Relaxed structures from a DFT study of Ir(MeCp)(chd) adsorbed on Ir(211) precovered with 7.7 CO per nm²

They can include metastable forms and reference structures, such as a clean host or a free molecule. Learned potentials proposed many of the starting structures, and made any amorphous part.

A slab (C14Ir120O14), relaxed in rev-vdW-DF2 with the first 60 atoms held:
148
Lattice="13.643 0 0 -2.7286 13.3674 0 0 0 25" pbc="T T F"
Ir 6.822 0 6
Ir -0.273 1.337 6
Ir 6.276 2.674 6
Ir -0.819 4.01 6
Ir 5.73 5.347 6
Ir -1.364 6.684 6
Ir 5.184 8.02 6
Ir -1.91 9.357 6
Ir 4.639 10.694 6
Ir -2.456 12.031 6
Ir 2.183 0.446 6.788
Ir 8.732 1.782 6.788
Ir 1.637 3.119 6.788
Ir 8.186 4.456 6.788
Ir 1.091 5.792 6.788
Ir 7.64 7.129 6.788
Ir 0.546 8.466 6.788
Ir 7.094 9.803 6.788
Ir 0 11.139 6.788
Ir 6.549 12.476 6.788
Ir 11.187 0.891 7.575
Ir 4.093 2.228 7.575
Ir 10.642 3.565 7.575
Ir 3.547 4.901 7.575
Ir 10.096 6.238 7.575
Ir 3.002 7.575 7.575
Ir 9.55 8.912 7.575
Ir 2.456 10.248 7.575
Ir 9.004 11.585 7.575
Ir 1.91 12.922 7.575
Ir 0 0 8.363
Ir 6.549 1.337 8.363
Ir -0.546 2.674 8.363
Ir 6.003 4.01 8.363
Ir -1.091 5.347 8.363
Ir 5.457 6.684 8.363
Ir -1.637 8.02 8.363
Ir 4.912 9.357 8.363
Ir -2.183 10.694 8.363
Ir 4.366 12.031 8.363
Ir 9.004 0.446 9.151
Ir 1.91 1.782 9.151
Ir 8.459 3.119 9.151
Ir 1.364 4.456 9.151
Ir 7.913 5.792 9.151
Ir 0.819 7.129 9.151
Ir 7.367 8.466 9.151
Ir 0.273 9.803 9.151
Ir 6.822 11.139 9.151
Ir -0.273 12.476 9.151
Ir 4.366 0.891 9.938
Ir 10.914 2.228 9.938
Ir 3.82 3.565 9.938
Ir 10.369 4.901 9.938
Ir 3.274 6.238 9.938
Ir 9.823 7.575 9.938
Ir 2.729 8.912 9.938
Ir 9.277 10.248 9.938
Ir 2.183 11.585 9.938
Ir 8.732 12.922 9.938
Ir 13.346 1.334 10.708
Ir 6.252 2.673 10.711
Ir 12.8 4.01 10.715
Ir 5.717 5.348 10.713
Ir 12.266 6.682 10.713
Ir 5.159 8.017 10.718
Ir 11.71 9.35 10.716
Ir 4.624 10.689 10.712
Ir 11.172 12.025 10.704
Ir 4.069 13.36 10.712
Ir 2.165 0.443 11.468
Ir 8.714 1.779 11.468
Ir 1.615 3.127 11.477
Ir 8.163 4.464 11.486
Ir 1.075 5.78 11.496
Ir 7.623 7.122 11.492
Ir 0.527 8.468 11.495
Ir 7.075 9.804 11.494
Ir -0.018 11.12 11.479
Ir 6.53 12.461 11.481
Ir 11.194 0.885 12.289
Ir 4.102 2.233 12.292
Ir 10.639 3.573 12.295
Ir 3.539 4.899 12.3
Ir 10.094 6.234 12.307
Ir 3.002 7.576 12.308
Ir 9.544 8.909 12.298
Ir 2.445 10.247 12.3
Ir 8.999 11.587 12.295
Ir 1.914 12.918 12.292
Ir 0.015 0.004 13.087
Ir 6.552 1.337 13.108
Ir 13.088 2.662 13.079
Ir 6.003 3.994 13.075
Ir 12.544 5.351 13.082
Ir 5.448 6.693 13.086
Ir 12.002 8.011 13.084
Ir 4.908 9.345 13.086
Ir 11.45 10.701 13.078
Ir 4.358 12.047 13.076
Ir 8.962 0.447 13.766
Ir 1.873 1.764 13.762
Ir 8.421 3.098 13.772
Ir 0.79 7.122 13.783
Ir 7.342 8.463 13.78
Ir -0.319 12.479 13.762
Ir 1.284 4.433 13.989
Ir 7.834 5.778 13.993
Ir 0.188 9.789 13.993
Ir 6.741 11.133 13.981
Ir 4.224 0.862 14.628
Ir 10.784 2.195 14.623
Ir 3.86 3.562 14.587
Ir 10.382 4.886 14.592
Ir 3.249 6.236 14.6
Ir 9.812 7.582 14.594
Ir 2.703 8.902 14.601
Ir 9.248 10.239 14.597
Ir 2.212 11.602 14.587
Ir 8.804 12.948 14.59
C -0.409 9.73 15.744
C 6.198 11.029 15.748
C 0.767 4.222 15.754
C 7.3 5.716 15.763
C 9.682 13.268 16.199
C 4.505 3.496 16.334
C 2.739 11.906 16.348
C 3.687 0.764 16.409
C 10.399 1.999 16.434
C 10.832 4.851 16.401
C 10.049 7.626 16.443
C 3.39 6.176 16.459
C 2.796 9.007 16.46
C 9.286 10.402 16.454
O -0.771 9.694 16.839
O 0.471 4.089 16.861
O 6.995 5.705 16.876
O 5.888 10.944 16.857
O 13.044 0.121 17.141
O 4.974 3.465 17.39
O 3.129 12.11 17.417
O 3.296 0.693 17.492
O 10.119 1.86 17.546
O 11.162 4.839 17.508
O 3.481 6.142 17.61
O 10.22 7.662 17.585
O 2.856 9.069 17.612
O 9.304 10.502 17.605

A slab (C14Ir120O14), relaxed in rev-vdW-DF2 with the first 60 atoms held:
148
Lattice="13.643 0 0 -2.7286 13.3674 0 0 0 25" pbc="T T F"
Ir 6.822 0 6
Ir -0.273 1.337 6
Ir 6.276 2.674 6
Ir -0.819 4.01 6
Ir 5.73 5.347 6
Ir -1.364 6.684 6
Ir 5.184 8.02 6
Ir -1.91 9.357 6
Ir 4.639 10.694 6
Ir -2.456 12.031 6
Ir 2.183 0.446 6.788
Ir 8.732 1.782 6.788
Ir 1.637 3.119 6.788
Ir 8.186 4.456 6.788
Ir 1.091 5.792 6.788
Ir 7.64 7.129 6.788
Ir 0.546 8.466 6.788
Ir 7.094 9.803 6.788
Ir 0 11.139 6.788
Ir 6.549 12.476 6.788
Ir 11.187 0.891 7.575
Ir 4.093 2.228 7.575
Ir 10.642 3.565 7.575
Ir 3.547 4.901 7.575
Ir 10.096 6.238 7.575
Ir 3.002 7.575 7.575
Ir 9.55 8.912 7.575
Ir 2.456 10.248 7.575
Ir 9.004 11.585 7.575
Ir 1.91 12.922 7.575
Ir 0 0 8.363
Ir 6.549 1.337 8.363
Ir -0.546 2.674 8.363
Ir 6.003 4.01 8.363
Ir -1.091 5.347 8.363
Ir 5.457 6.684 8.363
Ir -1.637 8.02 8.363
Ir 4.912 9.357 8.363
Ir -2.183 10.694 8.363
Ir 4.366 12.031 8.363
Ir 9.004 0.446 9.151
Ir 1.91 1.782 9.151
Ir 8.459 3.119 9.151
Ir 1.364 4.456 9.151
Ir 7.913 5.792 9.151
Ir 0.819 7.129 9.151
Ir 7.367 8.466 9.151
Ir 0.273 9.803 9.151
Ir 6.822 11.139 9.151
Ir -0.273 12.476 9.151
Ir 4.366 0.891 9.938
Ir 10.914 2.228 9.938
Ir 3.82 3.565 9.938
Ir 10.369 4.901 9.938
Ir 3.274 6.238 9.938
Ir 9.823 7.575 9.938
Ir 2.729 8.912 9.938
Ir 9.277 10.248 9.938
Ir 2.183 11.585 9.938
Ir 8.732 12.922 9.938
Ir 13.346 1.334 10.708
Ir 6.252 2.673 10.711
Ir 12.8 4.01 10.715
Ir 5.717 5.348 10.713
Ir 12.266 6.682 10.713
Ir 5.159 8.017 10.718
Ir 11.71 9.35 10.716
Ir 4.624 10.689 10.712
Ir 11.172 12.025 10.704
Ir 4.069 13.36 10.712
Ir 2.165 0.443 11.468
Ir 8.714 1.779 11.468
Ir 1.615 3.127 11.477
Ir 8.163 4.464 11.485
Ir 1.075 5.78 11.496
Ir 7.623 7.122 11.492
Ir 0.527 8.468 11.495
Ir 7.075 9.804 11.494
Ir -0.018 11.12 11.48
Ir 6.53 12.461 11.481
Ir 11.194 0.885 12.289
Ir 4.102 2.233 12.292
Ir 10.639 3.573 12.295
Ir 3.539 4.899 12.3
Ir 10.094 6.234 12.307
Ir 3.002 7.576 12.308
Ir 9.544 8.909 12.298
Ir 2.445 10.247 12.3
Ir 8.999 11.588 12.296
Ir 1.914 12.919 12.292
Ir 0.015 0.004 13.087
Ir 6.552 1.337 13.108
Ir 13.088 2.662 13.079
Ir 6.003 3.994 13.075
Ir 12.544 5.351 13.082
Ir 5.448 6.693 13.085
Ir 12.002 8.011 13.084
Ir 4.908 9.345 13.087
Ir 11.45 10.701 13.078
Ir 4.358 12.047 13.076
Ir 8.962 0.447 13.766
Ir 1.873 1.764 13.762
Ir 8.42 3.098 13.771
Ir 0.79 7.122 13.783
Ir 7.342 8.463 13.781
Ir -0.319 12.479 13.762
Ir 1.284 4.433 13.988
Ir 7.833 5.777 13.993
Ir 0.188 9.789 13.994
Ir 6.741 11.133 13.982
Ir 4.224 0.862 14.628
Ir 10.783 2.196 14.623
Ir 3.859 3.562 14.586
Ir 10.383 4.887 14.591
Ir 3.248 6.236 14.601
Ir 9.808 7.582 14.595
Ir 2.704 8.902 14.6
Ir 9.25 10.24 14.596
Ir 2.212 11.602 14.587
Ir 8.804 12.949 14.59
C -0.41 9.726 15.744
C 6.203 11.028 15.75
C 0.77 4.217 15.754
C 7.297 5.712 15.762
C 9.677 13.279 16.2
C 4.501 3.497 16.335
C 2.743 11.908 16.347
C 3.686 0.764 16.409
C 10.394 2.009 16.434
C 10.846 4.859 16.397
C 10.017 7.621 16.447
C 3.381 6.175 16.459
C 2.805 9.01 16.459
C 9.304 10.41 16.453
O -0.773 9.686 16.839
O 0.477 4.082 16.862
O 6.991 5.698 16.875
O 5.895 10.943 16.859
O 13.037 0.138 17.142
O 4.966 3.466 17.393
O 3.135 12.114 17.415
O 3.295 0.692 17.492
O 10.111 1.875 17.546
O 11.185 4.852 17.503
O 3.467 6.141 17.611
O 10.164 7.651 17.593
O 2.872 9.073 17.611
O 9.335 10.513 17.603

A slab (C14Ir120O14), relaxed in rev-vdW-DF2 with the first 60 atoms held:
148
Lattice="13.643 0 0 -2.7286 13.3674 0 0 0 25" pbc="T T F"
Ir 6.822 0 6
Ir -0.273 1.337 6
Ir 6.276 2.674 6
Ir -0.819 4.01 6
Ir 5.73 5.347 6
Ir -1.364 6.684 6
Ir 5.184 8.02 6
Ir -1.91 9.357 6
Ir 4.639 10.694 6
Ir -2.456 12.031 6
Ir 2.183 0.446 6.788
Ir 8.732 1.782 6.788
Ir 1.637 3.119 6.788
Ir 8.186 4.456 6.788
Ir 1.091 5.792 6.788
Ir 7.64 7.129 6.788
Ir 0.546 8.466 6.788
Ir 7.094 9.803 6.788
Ir 0 11.139 6.788
Ir 6.549 12.476 6.788
Ir 11.187 0.891 7.575
Ir 4.093 2.228 7.575
Ir 10.642 3.565 7.575
Ir 3.547 4.901 7.575
Ir 10.096 6.238 7.575
Ir 3.002 7.575 7.575
Ir 9.55 8.912 7.575
Ir 2.456 10.248 7.575
Ir 9.004 11.585 7.575
Ir 1.91 12.922 7.575
Ir 0 0 8.363
Ir 6.549 1.337 8.363
Ir -0.546 2.674 8.363
Ir 6.003 4.01 8.363
Ir -1.091 5.347 8.363
Ir 5.457 6.684 8.363
Ir -1.637 8.02 8.363
Ir 4.912 9.357 8.363
Ir -2.183 10.694 8.363
Ir 4.366 12.031 8.363
Ir 9.004 0.446 9.151
Ir 1.91 1.782 9.151
Ir 8.459 3.119 9.151
Ir 1.364 4.456 9.151
Ir 7.913 5.792 9.151
Ir 0.819 7.129 9.151
Ir 7.367 8.466 9.151
Ir 0.273 9.803 9.151
Ir 6.822 11.139 9.151
Ir -0.273 12.476 9.151
Ir 4.366 0.891 9.938
Ir 10.914 2.228 9.938
Ir 3.82 3.565 9.938
Ir 10.369 4.901 9.938
Ir 3.274 6.238 9.938
Ir 9.823 7.575 9.938
Ir 2.729 8.912 9.938
Ir 9.277 10.248 9.938
Ir 2.183 11.585 9.938
Ir 8.732 12.922 9.938
Ir 13.355 1.336 10.711
Ir 6.26 2.669 10.706
Ir 12.802 4.005 10.718
Ir 5.705 5.346 10.709
Ir 12.256 6.677 10.715
Ir 5.169 8.02 10.711
Ir 11.717 9.353 10.706
Ir 4.616 10.689 10.718
Ir 11.163 12.029 10.71
Ir 4.07 13.36 10.715
Ir 2.16 0.455 11.485
Ir 8.713 1.764 11.478
Ir 1.619 3.112 11.493
Ir 8.166 4.453 11.471
Ir 1.073 5.795 11.491
Ir 7.618 7.139 11.484
Ir 0.527 8.448 11.478
Ir 7.076 9.796 11.493
Ir -0.02 11.136 11.471
Ir 6.53 12.479 11.492
Ir 11.174 0.891 12.3
Ir 4.088 2.225 12.297
Ir 10.647 3.558 12.298
Ir 3.551 4.905 12.295
Ir 10.098 6.239 12.295
Ir 2.988 7.575 12.3
Ir 9.545 8.908 12.297
Ir 2.462 10.241 12.299
Ir 9.008 11.588 12.296
Ir 1.911 12.923 12.295
Ir 6.538 1.343 13.077
Ir 13.093 2.682 13.081
Ir 6.016 4.015 13.09
Ir 12.542 5.336 13.086
Ir 5.451 6.674 13.085
Ir 11.995 8.027 13.077
Ir 4.907 9.365 13.081
Ir -2.17 10.698 13.091
Ir 4.356 12.02 13.086
Ir 10.909 13.357 13.085
Ir 8.414 3.121 13.765
Ir 1.342 4.447 13.78
Ir 7.877 5.773 13.767
Ir 0.228 9.804 13.765
Ir 6.799 11.131 13.78
Ir -0.308 12.457 13.767
Ir 8.911 0.431 13.994
Ir 1.835 1.777 13.986
Ir 0.725 7.114 13.994
Ir 7.291 8.46 13.987
Ir 4.358 0.878 14.588
Ir 10.941 2.239 14.59
Ir 3.882 3.584 14.591
Ir 10.239 4.872 14.624
Ir 3.221 6.219 14.605
Ir 9.816 7.562 14.588
Ir 2.754 8.922 14.59
Ir 9.336 10.267 14.59
Ir 2.054 11.556 14.624
Ir 8.678 12.903 14.605
C 8.289 0.366 15.735
C 0.106 7.049 15.736
C 1.339 1.628 15.764
C 6.794 8.311 15.764
C 4.739 3.804 16.228
C 10.166 10.481 16.242
C 4.601 0.922 16.437
C 11.489 2.418 16.362
C 9.813 4.738 16.432
C 10.065 7.599 16.436
C 3.296 9.095 16.365
C 1.633 11.427 16.433
C 3.132 6.185 16.467
C 8.585 12.878 16.467
O 7.916 0.326 16.827
O -0.265 7.007 16.828
O 1.062 1.519 16.879
O 6.516 8.203 16.879
O 5.364 3.974 17.186
O 10.775 10.648 17.211
O 11.89 2.555 17.437
O 3.692 9.228 17.442
O 9.49 4.635 17.536
O 1.313 11.327 17.538
O 4.774 0.959 17.579
O 3.054 6.153 17.619
O 10.242 7.631 17.577
O 8.504 12.852 17.619

A slab (C26H15Ir121O14), relaxed in rev-vdW-DF2 with the first 60 atoms held:
176
Lattice="13.643 0 0 -2.7286 13.3674 0 0 0 30" pbc="T T F"
Ir 6.822 0 6
Ir -0.273 1.337 6
Ir 6.276 2.674 6
Ir -0.819 4.01 6
Ir 5.73 5.347 6
Ir -1.364 6.684 6
Ir 5.184 8.02 6
Ir -1.91 9.357 6
Ir 4.639 10.694 6
Ir -2.456 12.031 6
Ir 2.183 0.446 6.788
Ir 8.732 1.782 6.788
Ir 1.637 3.119 6.788
Ir 8.186 4.456 6.788
Ir 1.091 5.792 6.788
Ir 7.64 7.129 6.788
Ir 0.546 8.466 6.788
Ir 7.094 9.803 6.788
Ir 0 11.139 6.788
Ir 6.549 12.476 6.788
Ir 11.187 0.891 7.575
Ir 4.093 2.228 7.575
Ir 10.642 3.565 7.575
Ir 3.547 4.901 7.575
Ir 10.096 6.238 7.575
Ir 3.002 7.575 7.575
Ir 9.55 8.912 7.575
Ir 2.456 10.248 7.575
Ir 9.004 11.585 7.575
Ir 1.91 12.922 7.575
Ir 0 0 8.363
Ir 6.549 1.337 8.363
Ir -0.546 2.674 8.363
Ir 6.003 4.01 8.363
Ir -1.091 5.347 8.363
Ir 5.457 6.684 8.363
Ir -1.637 8.02 8.363
Ir 4.912 9.357 8.363
Ir -2.183 10.694 8.363
Ir 4.366 12.031 8.363
Ir 9.004 0.446 9.151
Ir 1.91 1.782 9.151
Ir 8.459 3.119 9.151
Ir 1.364 4.456 9.151
Ir 7.913 5.792 9.151
Ir 0.819 7.129 9.151
Ir 7.367 8.466 9.151
Ir 0.273 9.803 9.151
Ir 6.822 11.139 9.151
Ir -0.273 12.476 9.151
Ir 4.366 0.891 9.938
Ir 10.914 2.228 9.938
Ir 3.82 3.565 9.938
Ir 10.369 4.901 9.938
Ir 3.274 6.238 9.938
Ir 9.823 7.575 9.938
Ir 2.729 8.912 9.938
Ir 9.277 10.248 9.938
Ir 2.183 11.585 9.938
Ir 8.732 12.922 9.938
Ir 13.358 1.336 10.711
Ir 6.26 2.663 10.712
Ir 12.822 4.012 10.707
Ir 5.721 5.341 10.714
Ir 12.27 6.686 10.709
Ir 5.174 8.009 10.708
Ir 11.722 9.362 10.712
Ir 4.626 10.686 10.703
Ir 11.18 12.033 10.713
Ir 4.083 13.353 10.696
Ir 2.169 0.441 11.502
Ir 8.715 1.777 11.467
Ir 1.613 3.119 11.5
Ir 8.165 4.452 11.484
Ir 1.075 5.79 11.515
Ir 7.629 7.12 11.513
Ir 0.531 8.462 11.506
Ir 7.076 9.793 11.491
Ir -0.015 11.144 11.512
Ir 6.527 12.458 11.476
Ir 11.182 0.903 12.288
Ir 4.048 2.217 12.292
Ir 10.639 3.569 12.302
Ir 3.533 4.893 12.299
Ir 10.094 6.271 12.295
Ir 2.995 7.566 12.296
Ir 9.524 8.932 12.31
Ir 2.432 10.231 12.299
Ir 8.987 11.604 12.301
Ir 1.907 12.932 12.319
Ir 12.537 5.35 13.037
Ir 4.886 9.345 13.026
Ir 11.429 10.702 13.044
Ir 4.342 12.033 13.044
Ir 13.602 0.001 13.065
Ir 6.548 1.313 13.112
Ir 13.061 2.673 13.062
Ir 6.008 3.992 13.103
Ir 5.438 6.653 13.054
Ir 11.986 8.021 13.051
Ir 8.976 0.442 13.782
Ir 8.442 3.126 13.767
Ir 6.725 11.101 13.947
Ir 1.853 1.774 13.97
Ir 1.319 4.445 13.957
Ir 7.875 5.76 13.969
Ir 0.76 7.125 13.961
Ir 7.288 8.433 13.965
Ir 0.194 9.79 13.964
Ir -0.302 12.493 13.966
Ir 3.901 3.532 14.597
Ir 10.466 4.928 14.586
Ir 3.307 6.241 14.6
Ir 9.841 7.609 14.605
Ir 2.798 8.925 14.598
Ir 9.299 10.285 14.604
Ir 2.195 11.584 14.607
Ir 8.604 12.937 14.567
Ir 4.446 0.953 14.666
Ir 10.774 2.272 14.652
Ir 6.566 2.552 15.458
C 0.934 1.595 15.562
C -0.583 9.62 15.637
C 6.036 10.853 15.637
C 0.838 4.331 15.736
C 6.649 8.172 15.681
C -0.837 12.374 15.732
C 7.663 5.569 15.79
C 0.502 7.113 15.797
C 8.657 0.264 15.857
H 5.136 12.908 16.049
C 11.21 5.364 16.222
C 9.544 10.881 16.346
C 7.349 13.268 16.279
C 8.345 1.618 16.427
C 3.394 6.065 16.439
C 9.864 7.907 16.444
C 3.189 8.879 16.419
C 2.02 11.417 16.445
C 10.713 1.185 16.589
O 0.367 1.474 16.566
C 9.724 2.246 16.625
C 3.944 1.465 16.722
C 3.889 2.965 16.671
O -1.07 9.512 16.679
O 5.629 10.707 16.711
H 5.262 4.703 16.781
O 6.269 7.984 16.756
H 2.942 1.054 16.867
C 5.19 3.623 16.872
O 0.602 4.258 16.866
O -1.117 12.324 16.852
O 7.602 5.556 16.951
O 0.441 7.134 16.951
H 7.495 12.445 16.988
H 3.019 3.446 17.138
H 5.612 0.144 17.201
H 11.641 1.249 17.16
O 11.73 5.647 17.219
H 7.953 1.458 17.447
H 9.356 4.21 17.523
O 3.452 8.869 17.545
O 9.719 11.192 17.453
C 6.223 2.949 17.58
O 3.404 5.958 17.596
O 9.864 8.04 17.594
O 1.813 11.241 17.573
C 4.925 0.822 17.726
C 9.877 3.268 17.716
H 10.929 3.478 17.936
H 7.045 3.572 17.94
H 4.355 0.2 18.432
C 5.788 1.826 18.479
H 9.437 2.831 18.633
H 6.644 1.313 18.945
H 5.218 2.284 19.309

A slab (C26H15Ir121O14), relaxed in rev-vdW-DF2 with the first 60 atoms held:
176
Lattice="13.643 0 0 -2.7286 13.3674 0 0 0 30" pbc="T T F"
Ir 6.822 0 6
Ir -0.273 1.337 6
Ir 6.276 2.674 6
Ir -0.819 4.01 6
Ir 5.73 5.347 6
Ir -1.364 6.684 6
Ir 5.184 8.02 6
Ir -1.91 9.357 6
Ir 4.639 10.694 6
Ir -2.456 12.031 6
Ir 2.183 0.446 6.788
Ir 8.732 1.782 6.788
Ir 1.637 3.119 6.788
Ir 8.186 4.456 6.788
Ir 1.091 5.792 6.788
Ir 7.64 7.129 6.788
Ir 0.546 8.466 6.788
Ir 7.094 9.803 6.788
Ir 0 11.139 6.788
Ir 6.549 12.476 6.788
Ir 11.187 0.891 7.575
Ir 4.093 2.228 7.575
Ir 10.642 3.565 7.575
Ir 3.547 4.901 7.575
Ir 10.096 6.238 7.575
Ir 3.002 7.575 7.575
Ir 9.55 8.912 7.575
Ir 2.456 10.248 7.575
Ir 9.004 11.585 7.575
Ir 1.91 12.922 7.575
Ir 0 0 8.363
Ir 6.549 1.337 8.363
Ir -0.546 2.674 8.363
Ir 6.003 4.01 8.363
Ir -1.091 5.347 8.363
Ir 5.457 6.684 8.363
Ir -1.637 8.02 8.363
Ir 4.912 9.357 8.363
Ir -2.183 10.694 8.363
Ir 4.366 12.031 8.363
Ir 9.004 0.446 9.151
Ir 1.91 1.782 9.151
Ir 8.459 3.119 9.151
Ir 1.364 4.456 9.151
Ir 7.913 5.792 9.151
Ir 0.819 7.129 9.151
Ir 7.367 8.466 9.151
Ir 0.273 9.803 9.151
Ir 6.822 11.139 9.151
Ir -0.273 12.476 9.151
Ir 4.366 0.891 9.938
Ir 10.914 2.228 9.938
Ir 3.82 3.565 9.938
Ir 10.369 4.901 9.938
Ir 3.274 6.238 9.938
Ir 9.823 7.575 9.938
Ir 2.729 8.912 9.938
Ir 9.277 10.248 9.938
Ir 2.183 11.585 9.938
Ir 8.732 12.922 9.938
Ir 6.808 -0.001 10.687
Ir 13.366 1.335 10.709
Ir 6.261 2.68 10.693
Ir 12.808 4.011 10.719
Ir 5.713 5.348 10.703
Ir 12.262 6.686 10.722
Ir 5.171 8.012 10.7
Ir 11.717 9.351 10.723
Ir 4.627 10.686 10.691
Ir 11.171 12.023 10.718
Ir 2.166 0.441 11.493
Ir 8.709 1.787 11.453
Ir 1.62 3.111 11.503
Ir 8.171 4.47 11.48
Ir 1.063 5.792 11.511
Ir 7.627 7.13 11.523
Ir 0.502 8.458 11.547
Ir 7.089 9.786 11.474
Ir -0.022 11.126 11.504
Ir 6.53 12.466 11.454
Ir 11.208 0.898 12.299
Ir 4.076 2.214 12.298
Ir 10.658 3.562 12.323
Ir 3.517 4.89 12.296
Ir 10.079 6.242 12.3
Ir 2.995 7.558 12.293
Ir 9.542 8.908 12.307
Ir 2.456 10.245 12.287
Ir 9.019 11.59 12.32
Ir 1.886 12.92 12.273
Ir 5.978 3.975 13.048
Ir 5.431 6.675 13.027
Ir 4.892 9.38 13.038
Ir 13.632 0.002 13.065
Ir 6.54 1.339 13.079
Ir 13.081 2.661 13.069
Ir 12.536 5.349 13.059
Ir 11.452 10.692 13.067
Ir 4.375 12.029 13.08
Ir -1.602 8.037 13.262
Ir 8.967 0.452 13.725
Ir 8.403 3.113 13.756
Ir 6.774 11.128 13.751
Ir 1.879 1.756 13.965
Ir 1.307 4.436 13.957
Ir 7.775 5.715 13.974
Ir 0.832 7.11 13.981
Ir 7.204 8.477 13.989
Ir 0.322 9.825 13.966
Ir -0.295 12.47 13.974
Ir 4.481 0.854 14.625
Ir 10.735 2.189 14.609
Ir 3.848 3.557 14.598
Ir 10.395 4.893 14.59
Ir 3.389 6.232 14.605
Ir 2.842 8.921 14.598
Ir 9.236 10.256 14.589
Ir 2.291 11.659 14.598
Ir 8.564 12.915 14.579
Ir 9.663 7.543 14.684
C 11.571 7.996 15.204
Ir 7.141 0.106 15.476
C -1.112 12.242 15.616
C 1.324 1.59 15.719
C 0.721 4.272 15.702
C 7.135 5.425 15.679
C 6.551 8.623 15.707
C 0.722 7.017 15.84
C 0.194 9.861 15.825
C 11.056 5.031 16.311
O -1.625 8.12 16.293
C 3.88 3.343 16.439
C 3.778 6.248 16.427
C 3.038 9.057 16.437
C 9.465 10.431 16.419
C 9.23 7.416 16.497
C 7.472 12.851 16.475
C 9.03 0.437 16.586
C 9.693 1.81 16.573
O -1.613 12.087 16.647
C 11.435 0.205 16.659
C 4.765 0.289 16.698
C 11.121 1.645 16.69
H 7.905 2.988 16.738
H 4.283 11.072 16.735
C 2.371 12.19 16.67
O 1.012 1.482 16.828
O 0.397 4.161 16.805
O 6.742 5.255 16.755
O 6.173 8.744 16.795
H 7.337 11.821 16.809
H 5.966 2.119 16.954
O 0.754 6.961 16.993
O 0.199 9.931 16.979
C 3.843 12.044 16.974
C 6.017 1.034 17.081
H 9.618 13.17 17.106
H 3.822 0.578 17.197
H 11.792 2.371 17.156
C 8.891 2.904 17.213
H 9.365 3.885 17.196
H 1.681 11.515 17.199
O 11.493 5.159 17.379
H 8.652 0.317 17.612
O 3.834 3.23 17.594
O 4.035 6.271 17.554
O 8.997 7.336 17.624
O 3.124 9.109 17.592
O 9.614 10.532 17.566
H 8.726 2.64 18.273
C 4.115 12.49 18.409
C 6.473 0.61 18.481
H 5.161 12.298 18.694
H 7.312 1.229 18.827
H 3.503 11.869 19.086
H 5.648 0.803 19.189
